First-principles data

Crystal & Case & Theory & Remark & Result \\
\hline
zircon-type O$_4$SiZr & lanthanum substituting for zirconium next to an interstitial hydrogen atom, charge +2, spin 1, about C1 symmetry, nucleus: Zr with 8 O at 2.05 to 2.31 Å, 8.31 Å from the atom with the most spin & PBEsol on HSE06 geometries & the defect's images may have set the spin's place; the isotropic part lacks core polarization & axial hyperfine parameter b of ⁹¹Zr (defined by A∥ = a + 2b) -0.08 MHz \\
O interstitial near the Al$_2$O$_3$–Ge(001) interface & 0.6 Å into the Ge from interface 2, the lower (001) face of Ge against Al2O3, bonded to 2 Ge at charge 0, bonded to 1 Al + 2 Ge at charge -2 & DFT-HSE06 & one site in one model; shallow levels aren't counted & stable defect charge state q from VBM to CBM of Ge 0.00 e \\
subsurface fluorine occupying an interstitial position in Ru(10-11) & 1.5 F atoms/nm², lowest-energy site 2.15–4.3 Å below the surface & rev-vdW-DF2 & metastable, as a structure with a displaced host atom lies lower & lowest of three vibrational eigenfrequencies with only the F atom free to move 440 cm⁻¹; second lowest of the three F normal-mode frequencies in a rigid host 462 cm⁻¹; frequency ν of the stiffest of the three localized F modes with the host held fixed 566 cm⁻¹ \\
zinc-blende InP & sulfur substituting for phosphorus next to a vacant indium site, charge 0, spin 1, about Cs symmetry, nucleus: In with 4 P at 2.54 to 2.56 Å, 2.55 Å from the atom with the most spin, mean of 2 alike & DFT-HSE06 & the ground state is unsure; the isotropic part lacks core polarization & smallest-magnitude principal value of the ¹¹⁵In hyperfine tensor -52.5 MHz; principal ¹¹⁵In hyperfine coupling constant of intermediate magnitude -54.2 MHz; largest-magnitude principal value of the ¹¹⁵In hyperfine tensor -56.7 MHz \\
CH$_3$OH* → CH$_2$OH* + H* on acac-precovered Mo(110) (2.3 acac/nm²) & 1.75 nm² cell, acac: acetylacetonate & rev-vdW-DF2 & this method missed its lab check on clean surfaces' barriers; the layer has a lower arrangement that the search missed; the barrier may be too high, as the path starts above the reactants' lowest state; any barrier to entering the layer is left out & E$_{TS}$ relative to the gas-phase reactant 0.26 eV \\
regular In–O bond near the Al$_2$O$_3$/cation-terminated In$_{0.5}$Ga$_{0.5}$As(001) interface & 0.5 Å into the amorphous Al2O3 from interface 1, the upper cation-terminated (001) face of In0.5Ga0.5As against Al2O3, total charge 0, reaction: among the atoms of In-O + H2, a step that breaks As-In, As-In, Ga-O, In-O and H-H and forms In-O, In-O, Ga-H and O-H & DFT-r2SCAN & one path at one site in one model; a more direct path may be much lower; not checked against measurements & transition-state energy relative to the isolated neutral site and gas-phase H$_2$ 1.06 eV \\
gas-phase reaction MoCp2 + SiH(OSiH3)3 → MoH(Si(OSiH3)3)Cp2 & second reactant: a molecular model of a hydride; surface modeled: silica & transition-state theory with Eckart tunneling on PW6B95-D3(BJ)//ωB97X-D3(BJ) & not checked against measurements; spin-contaminated; needs a change of spin, so may be far slower; another path, which needs no crossing of spins, may set the rate & log10 of the singlet-channel high-pressure limiting rate coefficient in cm³ molecule⁻¹ s⁻¹ at 100 °C -16.5; log10 of the singlet-channel high-pressure limiting rate coefficient in cm³ molecule⁻¹ s⁻¹ at 200 °C -16.3; log10 of the singlet-channel high-pressure limiting rate coefficient in cm³ molecule⁻¹ s⁻¹ at 300 °C -16.1; log10 of the singlet-channel high-pressure limiting rate coefficient in cm³ molecule⁻¹ s⁻¹ at 400 °C -15.9 \\
non-crystalline InGaZnO$_4$ & Zn atom (with a share of the trapped electrons; neighbours O at 1.99, 2.00 and 2.02 Å; nearest metal Ga at 2.44 Å; 1.86 Å from the defect) at an O vacancy with one H 3.4 Å away (charge -1; as H on metal; the missing O was bonded to 3 In and 1 Ga; the metals nearest to the vacant site are Ga at 1.5 Å, Zn at 1.9 Å, Ga at 2.2 Å, Zn at 3.2 Å and Ga at 3.3 Å) & HSE06 on r²SCAN geometries & such values missed their lab check; a learned potential made the glass; metals trap two of the electrons, and in HSE06 such forms are almost never as stable as charge +1 & ⁶⁷Zn C_Q -19.9 MHz; EFG tensor asymmetry 0.44 \\